[HSE06 on r2SCAN geometries] amorphous In-Ga-Zn oxide (In:Ga:Zn = 2:1:2), O atom (neighbours In at 2.09 Å (which has 5 O), In at 2.12 Å (4 O), In at 2.23 Å (6 O), In at 2.47 Å (7 O); 2.52 Å from the defect) at an O vacancy (charge 0; the missing O was bonded to 3 In; nearest metals In at 1.8 Å, In at 1.9 Å, In at 2.5 Å, In at 3.2 Å and Zn at 3.5 Å) (remark: such values missed their lab check; a learned potential made the glass): quadrupole coupling C_Q of ¹⁷O = 2.59 MHz, field-gradient asymmetry η = 0.04
[r2SCAN+SOC] Ti2PbC (space group P63/mmc), r2SCAN structure: ballistic conductance per area (across the (0001) plane) = 0.206 ×10¹⁵ S/m², ballistic conductance per area (across the (10-10) plane) = 0.671 ×10¹⁵ S/m², ballistic conductance per area (across the (11-20) plane) = 0.668 ×10¹⁵ S/m², ballistic conductance per area (across the (10-11) plane) = 0.662 ×10¹⁵ S/m²
[PBEsol on HSE06 geometries] a-Al₂O₃/a-Si₃N₄ stack, model's 41 Si atoms bonded to four N in the amorphous Si3N4 in a stack (remark: atoms' shifts narrowly missed their lab check; one small model of the interface; the frozen core made Si's shifts 12% too large in test molecules): mean initial-state Si 2p binding-energy shift (relative to the mean line inside the amorphous Si3N4) = -0.04 eV, lowest initial-state Si 2p binding-energy shift (relative to the mean line inside the amorphous Si3N4) = -1.13 eV, highest initial-state Si 2p binding-energy shift (relative to the mean line inside the amorphous Si3N4) = 0.88 eV
[transition-state theory on optB88-vdW//r2SCAN+rVV10] bare Pt(111), reaction MoO2Cl2 → MoO2Cl* + Cl*, 1.07 nm² cell, gas at 10 Pa (remark: r2SCAN+rVV10 missed its lab check on sticking probabilities; a higher saddle may lie on the way; a lower path may exist; its electronic state is in doubt; the adsorbed molecule has a nearly broken bond): Arrhenius activation energy of the reaction from the adsorbed state (250 °C) = 0.10 eV, log10 of the rate constant of the reaction from the adsorbed state in s⁻¹ (250 °C) = 12.2, log10 of the forward rate per site in s⁻¹, ignoring the reverse reaction (250 °C) = 4.2